Simulation summary

We ran r2SCAN meta-GGA on interstitial O in monoclinic HfO2 (P21/c) (charge 0, on the O site with 3 Hf at 2.04 to 2.14 Å) and found that its Bader charge of Hf (mean over 2 atoms 3.1 Å from the defect's centre) is 2.65 e, its Bader charge of Hf (one atom 3.3 Å from the defect's centre) is 2.65 e, its Bader charge of O (one atom 3.6 Å from the defect's centre) is -1.28 e and its Bader charge of O (one atom 4.3 Å from the defect's centre) is -1.35 e.
We ran r²SCAN on r²SCAN+rVV10 geometries on a Hf atom (bonded to 4 Cl, and to O of the surface) of intact adsorbed HfCl4 on surface of dried amorphous SiO$_{2}$, with exposed Si atoms under strain and 1.4 free OH per square nanometre (adsorbed at a surface density of 0.69 × 10¹⁴ per cm²) (remark: one small patch, and a learned potential made the glass; the surface is metastable, as it has a lower form; at best metastable, as a reacted form is lower) and found that its Bader charge of Hf (ground state) is 2.40 e, its Bader charge of Hf (with the core hole, counting its charge) is 2.40 e and its adsorbate's gain of Bader electrons with the core hole (which overstates the charge transfer) is 0.12.
We ran r2SCAN meta-GGA on the C–vacancy complex (C$_{\mathrm{O}}$–V$_{\mathrm{O}}$) in ordered Hf$_{0.5}$Zr$_{0.5}$O$_{2}$ (#7) (polar orthorhombic phase, Hf and Zr in alternate (001) planes, charge +2, on the O site with 2 Hf at 2.04 to 2.14 Å and 1 Zr at 2.17 Å and the O site with 2 Zr at 2.03 to 2.16 Å and 1 Hf at 2.13 Å, atom: Hf with 5 O at 2.07 to 2.14 Å and 1 C at 2.17 Å, 2.2 Å from the defect) and found that its Bader charge of Hf (ground state) is 2.49 e and its change in the Bader charge of Hf (from the perfect crystal) is -0.17 e.